DFT results

LAK on r2SCAN geometries gives an O atom (bonded to 1 Ga and 3 Zn; 3.16 Å from the defect) at an O vacancy holding one H (charge -1; as H on metal; the missing O was bonded to 1 Ga and 3 Zn; nearest metals Zn at 1.8 Å, Zn at 1.9 Å, Ga at 2.3 Å, Zn at 2.4 Å and Zn at 3.3 Å) in amorphous Ga-Zn oxide (Ga:Zn = 1:2) (remark: such values missed their lab check; a learned potential made the glass; metals trap two of the electrons, and in HSE06 such forms are almost never as stable as charge +1; includes a lasting rearrangement of the glass) a quadrupole coupling C_Q of ¹⁷O of -3.47 MHz.

LAK on r2SCAN geometries predicts that an O atom (bonded to 3 In at 2.03 to 2.11 Å) (the lower in coupling of 2 such) in a-InGaO (In:Ga = 2:1) (melt-quench model no. 7, without defects) (remark: such values missed their lab check; a learned potential made the glass) has a quadrupole coupling C_Q of ¹⁷O of 3.95 MHz.

HSE06 on r2SCAN geometries gives an O atom (neighbours Ga at 1.82 Å (which has 3 O), Ga at 1.89 Å (5 O), In at 2.10 Å (6 O); 2.7 Å from the defect) at an O vacancy (charge 0; the missing O was bonded to 3 Ga; nearest metals Ga at 1.4 Å, Ga at 1.6 Å, Ga at 2.3 Å, In at 3.2 Å and In at 3.7 Å) in a-InGaO (In:Ga = 1:2) (remark: such values missed their lab check; a learned potential made the glass; includes a lasting rearrangement of the glass) a quadrupole coupling C_Q of ¹⁷O of 4.85 MHz and a field-gradient asymmetry η of 0.60.

HSE06 on r2SCAN geometries gives an O atom (bonded to 4 In; 2.66 Å from the defect) (the lower in coupling of 2 such) at an O vacancy with one H 3.1 Å away (charge -1; as H on metal; the missing O was bonded to 4 In; the metals nearest to the vacant site are In at 1.7 Å, In at 1.9 Å, In at 2.2 Å, In at 3.1 Å and In at 3.7 Å) in amorphous phase of In-Ga-Zn-O with 10:1:1 cation stoichiometry (remark: such values missed their lab check; a learned potential made the glass; it may ionize in a larger cell; metals trap two of the electrons, and in HSE06 such forms are almost never as stable as charge +1; the sign means little, as η is near 1) a quadrupole coupling C_Q of ¹⁷O of -1.94 MHz.

HSE06 on r2SCAN geometries gives an O atom (bonded to 1 In, 1 Ga and 1 Zn; 3.94 Å from the defect) at an O vacancy (charge 0; the missing O was bonded to 1 In and 2 Ga; nearest metals Ga at 1.7 Å, Ga at 1.8 Å, In at 2.6 Å, In at 3.2 Å and Zn at 3.5 Å) in amorphous phase of In-Ga-Zn-O with 2:3:1 cation stoichiometry (remark: such values missed their lab check; a learned potential made the glass) a quadrupole coupling C_Q of ¹⁷O of -4.15 MHz.

r²SCAN predicts that an O atom (bonded to 4 In; 3.23 Å from the defect) at interstitial H (charge +1; as a hydroxyl; nearest metals In at 2.5 Å, Ga at 2.5 Å, Zn at 2.9 Å, In at 2.9 Å and In at 3.1 Å) in amorphous phase of In-Ga-Zn-O with 5:1:3 cation stoichiometry (remark: such values missed their lab check; a learned potential made the glass; includes a lasting rearrangement of the glass) has a quadrupole coupling C_Q of ¹⁷O of 2.95 MHz and a field-gradient asymmetry η of 0.63.

HSE06 on r2SCAN geometries gives an O atom (bonded to 3 In and 1 Zn; 3.88 Å from the defect) at interstitial H (charge -1; as a hydroxyl; nearest metals Zn at 2.4 Å, Zn at 2.9 Å, In at 2.9 Å, Zn at 2.9 Å and In at 3.0 Å) in a-InZnO (In:Zn = 1:3) (remark: such values missed their lab check; a learned potential made the glass; it may ionize in a larger cell; metals trap two of the electrons, and in HSE06 such forms are almost never as stable as charge +1; includes a lasting rearrangement of the glass) a quadrupole coupling C_Q of ¹⁷O of 4.25 MHz.

HSE06 on r2SCAN geometries gives an O atom (bonded to 1 Ga and 2 Zn; 3.04 Å from the defect) at interstitial H (charge +1; as a hydroxyl; nearest metals In at 2.6 Å, Zn at 2.7 Å, In at 2.8 Å, In at 2.8 Å and Ga at 2.9 Å) in amorphous In-Ga-Zn oxide (In:Ga:Zn = 5:1:6) (remark: such values missed their lab check; a learned potential made the glass) a quadrupole coupling C_Q of ¹⁷O of 3.42 MHz.

r²SCAN gives an O atom (bonded to 2 In, 1 Ga and 1 Zn; 2.60 Å from the defect) at an O vacancy (charge +2; the missing O was bonded to 3 In and 1 Ga; nearest metals In at 2.2 Å, In at 2.3 Å, Ga at 2.4 Å, In at 2.5 Å and In at 3.3 Å) in amorphous In-Ga-Zn oxide (In:Ga:Zn = 2:1:1) (remark: such values missed their lab check; a learned potential made the glass) a quadrupole coupling C_Q of ¹⁷O of -3.40 MHz and a field-gradient asymmetry η of 0.16.

LAK on r2SCAN geometries gives an O atom (bonded to 3 In and 1 Zn; 2.89 Å from the defect) at an O vacancy holding two H (charge +2; as one H on metal and a hydroxyl; the missing O was bonded to 3 In; nearest metals In at 2.0 Å, In at 2.1 Å, In at 2.3 Å, Zn at 3.4 Å and In at 3.6 Å) in a-InZnO (In:Zn = 5:1) (remark: such values missed their lab check; a learned potential made the glass) a quadrupole coupling C_Q of ¹⁷O of -1.98 MHz.

LAK on r2SCAN geometries gives an O atom (bonded to 1 In, 1 Ga and 1 Zn at 1.90 to 2.10 Å) in amorphous phase of In-Ga-Zn-O with 1:4:1 cation stoichiometry (melt-quench model no. 8, without defects) (remark: such values missed their lab check; a learned potential made the glass) a quadrupole coupling C_Q of ¹⁷O of 4.99 MHz.

LAK on r2SCAN geometries predicts that an O atom (bonded to 1 Ga and 2 Zn; to 1 In, 1 Ga and 2 Zn without the defect; 3.47 Å from the defect) at interstitial H (charge -1; as a hydroxyl; nearest metals In at 2.5 Å, Zn at 2.6 Å, In at 2.7 Å, In at 2.7 Å and Zn at 2.8 Å) in amorphous phase of In-Ga-Zn-O with 1:2:1 cation stoichiometry (remark: such values missed their lab check; a learned potential made the glass; it may ionize in a larger cell; metals trap two of the electrons, and in HSE06 such forms are almost never as stable as charge +1; includes a lasting rearrangement of the glass) has a quadrupole coupling C_Q of ¹⁷O of -4.54 MHz.

r²SCAN gives an O atom (neighbours Ga at 1.81 Å (which has 4 O), Ga at 1.87 Å (4 O), Ga at 1.95 Å (5 O); 3.78 Å from the defect) at an O vacancy holding one H (charge -1; as H on metal; the missing O was bonded to 2 Ga and 1 Zn; nearest metals Zn at 1.8 Å, Ga at 1.8 Å, Ga at 2.4 Å, Ga at 3.0 Å and Ga at 3.2 Å) in a-GaZnO (Ga:Zn = 2:1) (remark: such values missed their lab check; a learned potential made the glass; it may ionize in a larger cell; metals trap two of the electrons) a quadrupole coupling C_Q of ¹⁷O of 4.58 MHz and a field-gradient asymmetry η of 0.68.

HSE06 on r2SCAN geometries gives an O atom (bonded to 3 In; 2.73 Å from the defect) at interstitial H (charge -1; as H on metal; nearest metals In at 1.8 Å, In at 1.9 Å, In at 3.1 Å, In at 3.3 Å and Ga at 3.4 Å) in amorphous phase of In-Ga-Zn-O with 3:1:1 cation stoichiometry (remark: such values missed their lab check; a learned potential made the glass; usually not the lowest form at this charge) a quadrupole coupling C_Q of ¹⁷O of 4.16 MHz.

LAK on r2SCAN geometries gives an O atom (bonded to 3 Ga at 1.88 to 1.92 Å) in Ga$_2$O$_3$ in the amorphous state (melt-quench model no. 6, without defects) (remark: such values missed their lab check; a learned potential made the glass) a quadrupole coupling C_Q of ¹⁷O of 5.92 MHz.

LAK on r2SCAN geometries gives an O atom (bonded to 2 Ga and 1 Zn; 3.46 Å from the defect) at an O vacancy holding two H (charge +2; as one H on metal and a hydroxyl; the missing O was bonded to 3 Ga; nearest metals Ga at 1.9 Å, Ga at 2.0 Å, Ga at 2.1 Å, Zn at 3.0 Å and Ga at 3.1 Å) in a-GaZnO (Ga:Zn = 5:1) (remark: such values missed their lab check; a learned potential made the glass) a quadrupole coupling C_Q of ¹⁷O of 5.21 MHz.

r2SCAN with semicore states predicts that an O atom (bonded to 2 In and 1 Ga at 1.89 to 2.21 Å) in amorphous In-Ga oxide (In:Ga = 3:1) (defect-free, quenched sample 6) (remark: such values missed their lab check; a learned potential made the glass) has a quadrupole coupling C_Q of ¹⁷O of 4.05 MHz.

r2SCAN with semicore states gives an O atom (bonded to 1 In, 1 Ga and 2 Zn at 1.85 to 2.33 Å) in amorphous phase of In-Ga-Zn-O with 2:1:3 cation stoichiometry (melt-quench model no. 4, without defects) (remark: such values missed their lab check; a learned potential made the glass) a quadrupole coupling C_Q of ¹⁷O of 2.23 MHz.

LAK on r2SCAN geometries predicts that an O atom (bonded to 2 Ga and 1 Zn at 1.84 to 2.00 Å) in a-GaZnO (Ga:Zn = 1:1) (melt-quench model no. 5, without defects) (remark: such values missed their lab check; a learned potential made the glass) has a quadrupole coupling C_Q of ¹⁷O of 4.01 MHz.

r²SCAN gives an O atom (bonded to 1 In and 2 Zn; 3.63 Å from the defect) at an O vacancy (charge +2; the missing O was bonded to 2 In, 1 Ga and 1 Zn; nearest metals In at 2.3 Å, Zn at 2.5 Å, Ga at 2.8 Å, In at 2.8 Å and Ga at 3.0 Å) in amorphous In-Ga-Zn oxide (In:Ga:Zn = 1:1:2) (remark: such values missed their lab check; a learned potential made the glass) a quadrupole coupling C_Q of ¹⁷O of 4.10 MHz and a field-gradient asymmetry η of 0.35.

HSE06 on r2SCAN geometries gives an O atom (bonded to 2 In and 2 Zn; to 1 In and 3 Zn without the defect; 2.34 Å from the defect) at an O vacancy (charge +2; the missing O was bonded to 2 In and 2 Zn; nearest metals Zn at 2.1 Å, In at 2.2 Å, In at 2.3 Å, Zn at 2.5 Å and Ga at 2.7 Å) in amorphous InGaZnO4 (cooled at 3 K/ps) (remark: such values missed their lab check; a learned potential made the glass; includes a lasting rearrangement of the glass) a quadrupole coupling C_Q of ¹⁷O of 2.06 MHz.

LAK on r2SCAN geometries gives an O atom (bonded to 2 In and 1 Zn; 2.43 Å from the defect) at interstitial H (charge -1; as H on metal; nearest metals Zn at 1.6 Å, Zn at 1.9 Å, In at 2.2 Å, Zn at 3.0 Å and In at 3.4 Å) in a-InZnO (In:Zn = 1:2) (remark: such values missed their lab check; a learned potential made the glass; usually not the lowest form at this charge) a quadrupole coupling C_Q of ¹⁷O of 4.36 MHz.

HSE06 on r2SCAN geometries gives an O atom (bonded to 4 Zn; 2.69 Å from the defect) at interstitial H (charge +1; as a hydroxyl; nearest metals Zn at 2.4 Å, Zn at 2.5 Å, Zn at 2.5 Å, Zn at 2.6 Å and Zn at 2.6 Å) in amorphous In-Zn oxide (In:Zn = 1:5) (remark: such values missed their lab check; a learned potential made the glass; includes a lasting rearrangement of the glass) a quadrupole coupling C_Q of ¹⁷O of -1.56 MHz.

r²SCAN predicts that an O atom (bonded to 2 In and 1 Ga; 2.90 Å from the defect) at an O vacancy (charge 0; the missing O was bonded to 1 In, 1 Ga and 2 Zn; nearest metals Ga at 1.7 Å, Zn at 2.0 Å, In at 2.4 Å, Zn at 2.5 Å and Ga at 3.2 Å) in amorphous phase of In-Ga-Zn-O with 3:2:1 cation stoichiometry (remark: such values missed their lab check; a learned potential made the glass) has a quadrupole coupling C_Q of ¹⁷O of 5.10 MHz and a field-gradient asymmetry η of 0.50.

HSE06 on r2SCAN geometries gives an O atom (bonded to 3 In and 1 Ga; 2.33 Å from the defect) at an O vacancy holding one H (charge -1; as H on metal; the missing O was bonded to 3 In and 1 Ga; nearest metals Ga at 1.7 Å, In at 2.0 Å, In at 2.4 Å, In at 2.7 Å and In at 2.9 Å) in amorphous In-Ga oxide (In:Ga = 1:1) (remark: such values missed their lab check; a learned potential made the glass; the structure isn't a minimum in HSE06; it may ionize in a larger cell; metals trap two of the electrons, and in HSE06 such forms are almost never as stable as charge +1) a quadrupole coupling C_Q of ¹⁷O of -1.70 MHz.

HSE06 on r2SCAN geometries predicts that an O atom (bonded to 4 In; 2.63 Å from the defect) at an O vacancy (charge 0; the missing O was bonded to 3 In and 1 Ga; nearest metals In at 1.9 Å, In at 2.1 Å, In at 2.3 Å, Ga at 2.9 Å and Zn at 3.3 Å) in amorphous phase of In-Ga-Zn-O with 3:1:2 cation stoichiometry (remark: such values missed their lab check; a learned potential made the glass) has a quadrupole coupling C_Q of ¹⁷O of 4.99 MHz.

r²SCAN gives an O atom (bonded to 4 In; 3.91 Å from the defect) at interstitial H (charge +1; as a hydroxyl; nearest metals In at 2.5 Å, In at 2.6 Å, In at 2.7 Å, In at 2.8 Å and In at 2.9 Å) in In$_2$O$_3$ in the amorphous state (remark: such values missed their lab check; a learned potential made the glass; the sign means little, as η is near 1) a quadrupole coupling C_Q of ¹⁷O of -1.52 MHz and a field-gradient asymmetry η of 0.90.

r2SCAN with semicore states predicts that an O atom (bonded to 1 In and 3 Zn at 1.93 to 2.19 Å) in amorphous phase of In-Ga-Zn-O with 1:3:6 cation stoichiometry (melt-quench model no. 8, without defects) (remark: such values missed their lab check; a learned potential made the glass) has a quadrupole coupling C_Q of ¹⁷O of 1.74 MHz.

LAK on r2SCAN geometries gives an O atom (bonded to 2 Ga and 2 Zn at 1.88 to 2.18 Å) in a-GaZnO (Ga:Zn = 1:5) (melt-quench model no. 4, without defects) (remark: such values missed their lab check; a learned potential made the glass; the sign means little, as η is near 1) a quadrupole coupling C_Q of ¹⁷O of 2.39 MHz.

r²SCAN predicts that an O atom (bonded to 2 In and 1 Zn; 3.08 Å from the defect) at an O vacancy holding two H (charge 0; as two H on metals; the missing O was bonded to 4 In; nearest metals In at 1.7 Å, In at 2.4 Å, In at 2.4 Å, In at 2.8 Å and Zn at 3.7 Å) in a-InZnO (In:Zn = 2:1) (remark: such values missed their lab check; a learned potential made the glass; includes a lasting rearrangement of the glass) has a quadrupole coupling C_Q of ¹⁷O of 4.52 MHz and a field-gradient asymmetry η of 0.53.

LAK on r2SCAN geometries predicts that an O atom (bonded to 3 Ga at 1.83 to 2.00 Å) in a-InGaO (In:Ga = 1:5) (melt-quench model no. 5, without defects) (remark: such values missed their lab check; a learned potential made the glass) has a quadrupole coupling C_Q of ¹⁷O of 4.73 MHz.

LAK on r2SCAN geometries predicts that an O atom (neighbours Zn at 2.01 Å (which has 4 O), Zn at 2.04 Å (4 O), In at 2.13 Å (5 O), In at 2.15 Å (5 O); 3.94 Å from the defect) at an O vacancy holding one H (charge +1; as H on metal; the missing O was bonded to 3 In; nearest metals In at 1.9 Å, In at 2.3 Å, In at 2.6 Å, Zn at 3.3 Å and Zn at 3.3 Å) in amorphous In-Zn oxide (In:Zn = 1:1) (remark: such values missed their lab check; a learned potential made the glass; includes a lasting rearrangement of the glass) has a quadrupole coupling C_Q of ¹⁷O of 2.97 MHz and a field-gradient asymmetry η of 0.52.